Simulation summary

Compound  Space group  Case  Method  Remark  Result
zircon (ZrSiO4)  -  Ir_Zr  HSE06  spin-orbit coupling matters here, and is left out; less sure for a partly filled d or f shell; the host's gap may be too narrow  transition level above valence band (-1/-2) 4.97 eV; transition level below conduction band (-1/-2) 1.48 eV; transition level above valence band (-2/-3) 5.24 eV; transition level below conduction band (-2/-3) 1.21 eV
a free-standing (111) film of 8 cation layers cut from non-polar orthorhombic (Pbcn) ZrO2  -  indexed on a 5.0 × 5.6 × 5.2 Å cell, bare  LDA on r²SCAN+rVV10 geometries  not checked against measurements; the Pbcn crystal isn't quite a minimum; it may have no barrier to the lower form; only metastable  surface energy (mean of both faces) 1.46 J/m²; energy relative to the bulk monoclinic (P21/c) phase 471.7 meV per cation; magnitude of the difference between its faces' vacuum levels 0.01 eV
exchange reaction TaF5(g) + AlI3(g) → TaF4I(g) + AlFI2(g)  -  -  collision-limit rate theory on r²SCAN-D4//ωB97X-D3(BJ)  not checked against measurements; no saddle was found, and the real rate may be far lower  log10 of an upper bound on the rate constant in cm³ molecule⁻¹ s⁻¹ (100 °C, high-pressure limit) -10.7; log10 of an upper bound on the rate constant in cm³ molecule⁻¹ s⁻¹ (200 °C, high-pressure limit) -10.3; log10 of an upper bound on the rate constant in cm³ molecule⁻¹ s⁻¹ (300 °C, high-pressure limit) -10.0; log10 of an upper bound on the rate constant in cm³ molecule⁻¹ s⁻¹ (400 °C, high-pressure limit) -9.9
hydrogen interstitial defect in a-In-Ga-O, In/Ga = 1/5  -  mean over sites, Fermi level at the conduction band minimum, against ½H2  r2SCAN  a learned potential made the glass; not checked against measurements; some of its traps are shallow in r2SCAN, and may ionise in a larger cell  formation energy (charge -1) 0.74 eV
clean (100) surface of silicon with p(2×2) ordering of buckled dimers  -  surface Si atom (bonded to 4 Si; 1.0 Å below the adsorbate-free surface's top heavy atom; one of 2 alike) beside intact adsorbed SOCl2, coverage 0.85 per nm²  r²SCAN ΔSCF on r²SCAN+rVV10 geometries  its lab check passed, but had no case like this; at best metastable, as a reacted form is lower; a bond of the surface opens  core-level Si 2p3/2 binding energy (from the vacuum level of the adsorbate-free surface, calibrated to one measured line) 104.48 eV; core-level Si 2p3/2 binding-energy shift (relative to the substrate's own line) 0.23 eV; initial-state part of the Si 2p3/2 shift (relative to the substrate's own line) 0.34 eV; final-state (screening) part of the Si 2p3/2 shift (relative to the substrate's own line) -0.11 eV
pristine W(110)  -  surface W atom (bonded to 10 W, and to C and O of the adsorbate; 0.1 Å above the adsorbate-free surface's top heavy atom; one of 3 alike) beside the adsorbed product of the step Ru(dmbd)(CO)3 → Ru(dmbd)(CO)2* + CO* (dmbd = 2,3-dimethylbutadiene), coverage 0.88 per nm²  r²SCAN on r²SCAN+rVV10 geometries  the product may have lower forms  Bader charge of W (ground state) 0.29 e; Bader charge of W (with the core hole, counting its charge) -0.27 e; range of the initial-state W 4f7/2 shifts over the like atoms (highest less lowest) 0.18 eV
H/4H-SiC(0001) (one H on every first-layer Si)  -  reaction Si-H* + MoOCl4 → Si-Cl* + MoHOCl3, 0.98 nm² cell, gas at 10 Pa  transition-state theory on r²SCAN+rVV10  this method missed its lab check on sticking probabilities; an electron probably moves on adsorption; on the hexagonally stacked one of this polytype's two terraces; with estimated vibrations  Arrhenius activation energy of the reaction from the adsorbed state (250 °C) 1.83 eV; log10 of the prefactor of the reaction from the adsorbed state in s⁻¹ (250 °C) 12.1; log10 of the rate constant of the reaction from the adsorbed state in s⁻¹ (250 °C) -5.6
clean GaN(0001)-2×2 with Ga adatoms  -  neutral C atom on N's site, 1.05 nm² cell  rev-vdW-DF2//r²SCAN+rVV10  r2SCAN+rVV10 missed its lab check; the polar slab has an unscreened field  segregation energy from the sixth atomic layer to the second atomic layer (negative if favourable) -0.63 eV; segregation energy from the sixth atomic layer to the fourth atomic layer (negative if favourable) -0.29 eV
monoclinic gallium oxide  -  oxygen monovacancy (V_O), fourfold O site, neutral, 1e20 defects/cm³, averaged over directions  PBEsol (partly with r²SCAN force constants) + T-matrix and Boltzmann transport  the same calculation in r2SCAN missed its lab check; probably a little high, from the phonon mesh; a lower structure may have been missed; this charge state may not be the stable one  reduction of the lattice thermal conductivity at 300 K 18 %; added thermal resistivity at 300 K 13 m K/kW
amorphous Al2O3 with 7.2 OH per nm²  -  reaction O-H* + MoO2Cl2 → O-MoO2Cl* + HCl at a full inhibitor layer of phenol (bound by phenol + OH* → C6H5O* + H2O; 3.6 per nm²), less one molecule per cell,, 1.11 nm² cell  r²SCAN+rVV10  one patch of a glass that a learned potential made; the slab has a lower form  Bader charge of the reacting O atom at the transition state -1.29 e; Bader charge of the reacting H atom at the transition state 0.47 e; Bader charge of the reacting Mo atom at the transition state 2.60 e; Bader charge of the reacting Cl atom at the transition state -0.47 e
NiHfGe  Pnma  r2SCAN structure, axes b < a < c  r²SCAN + spin-orbit coupling  -  ballistic conductance per area (across the (001) plane) 0.0584 ×10¹⁵ S/m²; ballistic conductance per area (across the (100) plane) 0.0440 ×10¹⁵ S/m²; ballistic conductance per area (across the (010) plane) 0.0757 ×10¹⁵ S/m²; ballistic conductance per area (across the (110) plane) 0.0707 ×10¹⁵ S/m²; ballistic conductance per area (across the (101) plane) 0.0554 ×10¹⁵ S/m²; ballistic conductance per area (across the (011) plane) 0.0732 ×10¹⁵ S/m²
clean Si0.5Ge0.5(100) p(2x2) slab with tilted dimers  -  one impact of a neutral 25 eV Ar atom, incident along the normal, aimed at a point 0.1 Å from the middle of the widest gap between the top atoms, on a line that passes 0.51 Å from Ge 2.9 Å below the top and 1.52 Å from Ge 4.3 Å below the top, slab at 0 K  r²SCAN molecular dynamics  one trajectory, not a mean  greatest depth of the Ar (below the host's highest atom, negative above it) 1.75 Å; closest approach of the projectile to any Ge atom 1.64 Å; closest approach of the projectile to any Si atom 2.16 Å; greatest recoil energy of any of the slab's Si atoms 2.93 eV; greatest recoil energy of any of the slab's Ge atoms 8.10 eV
Cl atom loss from gaseous PtCl2(CO) to form PtCl(CO)  -  -  B2GP-PLYP-D3(BJ)//ωB97X-D3(BJ)  not checked against measurements  bond dissociation energy at 0 K 2.54 eV
amorphous In-Ga-Zn oxide (In:Ga:Zn = 2:1:1)  -  O atom (bonded to 2 In, 1 Ga and 1 Zn; to 2 In and 1 Ga without the defect; 3.88 Å from the defect) at an O vacancy (charge 0; the missing O was bonded to 1 In, 1 Ga and 1 Zn; nearest metals Ga at 1.5 Å, In at 1.7 Å, Zn at 2.0 Å, Ga at 3.1 Å and Zn at 3.5 Å)  LAK on r²SCAN geometries  such values missed their lab check; a learned potential made the glass  quadrupole coupling C_Q of ¹⁷O 3.70 MHz
the reaction Ru(dmpd)2* + O* → Ru(CH3C(CH2)CHC(CH2)CH2)(dmpd)* + OH* on Ru(10-15)  -  dmpd: 2,4-dimethylpentadienyl  r²SCAN+rVV10//rev-vdW-DF2  this method puts whole depositions too far uphill  reaction energy (each species adsorbed separately) -1.28 eV
surface reaction hfac(ads) + N2H4(ads) → Hhfac(ads) + NH2NH(ads) on Cu(111)  -  Hhfac: hexafluoroacetylacetone (enol), hfac: hexafluoroacetylacetonate  r²SCAN+rVV10//rev-vdW-DF2  the same calculation in rev-vdW-DF2 missed its lab check; a lower minimum lies just before the saddle  activation barrier from the separately adsorbed reactants 0.56 eV
amorphous In-Ga-Zn oxide (In:Ga:Zn = 2:1:2)  -  O atom (neighbours Ga at 1.86 Å (which has 4 O), Zn at 1.88 Å (4 O), In at 2.10 Å (5 O)), defect-free, quenched sample 2, 1 eV broadening, energy scale calibrated to ZnO's measured peak  r²SCAN with half a core hole  not checked against measurements; a learned potential made the glass  peak cross-section of the O K-edge absorption (1st of 3 peaks) 1.00 Mb; peak cross-section of the O K-edge absorption (2nd of 3 peaks) 1.40 Mb; peak cross-section of the O K-edge absorption (3rd of 3 peaks) 0.59 Mb
amorphous Si3N4 surface with 4.3 NH2 nm⁻² and 4.3 NH nm⁻²  -  reaction N-H* + Ru(EtCp)(dmpd) → N-Ru(dmpd)* + EtCpH (Ru(EtCp)(dmpd) = (2,4-dimethylpentadienyl)(ethylcyclopentadienyl)ruthenium) at a full inhibitor layer of butanal (bound by butanal → C4H8O*; 0.9 per nm²), 1.16 nm² cell  HSE06-D3(BJ)//r²SCAN+rVV10  not checked against measurements; its edge-sharing tetrahedra may be unusually reactive; one patch of a glass that a learned potential made; the slab has a lower form  transition-state energy (relative to the separated reactants) 1.17 eV; shift of the transition-state energy by the inhibitor (inhibited less uninhibited surface, each at its best site) -0.03 eV; reaction energy (from the separated reactants to the adsorbed products) 0.54 eV; reaction energy (from the separated reactants to the separated products) 1.90 eV
gas-phase dissociation SbH2Me⁺ → SbH2⁺ + CH3  -  -  ωB97M-V//ωB97X-D3(BJ)  not checked against measurements  dissociation energy at 0 K 2.34 eV
amorphous In-Ga-Zn-O (In:Ga:Zn = 4:2:3)  -  O atom (bonded to 2 In and 1 Zn; 2.88 Å from the defect) at interstitial H (charge -1; as a hydroxyl; nearest metals Zn at 2.6 Å, In at 2.6 Å, In at 2.7 Å, Ga at 2.8 Å and Ga at 3.1 Å)  LAK on r²SCAN geometries  such values missed their lab check; a learned potential made the glass; it may ionize in a larger cell; metals trap two of the electrons, and in HSE06 such forms are almost never as stable as charge +1  quadrupole coupling C_Q of ¹⁷O 4.97 MHz
TiI4 adsorbed on Si-terminated C54-TiSi2(111)  -  -  optB88-vdW//rev-vdW-DF2  the same calculation in rev-vdW-DF2 missed its lab check on binding energies; some starts fell apart, so it may be short-lived  harmonic free energy of adsorption at 10 Pa (200 °C) -0.07 eV; harmonic free energy of adsorption at 10 Pa (300 °C) 0.20 eV; harmonic free energy of adsorption at 10 Pa (400 °C) 0.47 eV
gas-phase ion-pair formation e⁻ + HtBu-amd → CH3C(NH)NC(CH3)3⁻ + tBu⁺ + e⁻  -  parent molecule: N,N'-di-tert-butylacetamidine  r²SCAN-D4//ωB97X-D3(BJ)  not checked against measurements  thermochemical threshold energy at 0 K 7.68 eV
gas-phase reaction HfI4 + SiH(NH2)3 → HfHI3 + SiI(NH2)3  -  second reactant: a molecular model of a hydride on nitride; surface modeled: silicon nitride  r²SCAN-D4//ωB97X-D3(BJ)  not checked against measurements; the saddle lies below the separated products; another of the model's groups binds in the highest saddle, which may lie too low  activation enthalpy at 298 K (from separated reactants, singlet path) 14.0 kJ/mol
surface reaction CCC_ads → C2_ads + C_ads at the Si-terminated (10-12) surface of TaSi2  -  -  RPBE//rev-vdW-DF2  the surface itself rearranges  activation barrier from the adsorbed reactant 1.95 eV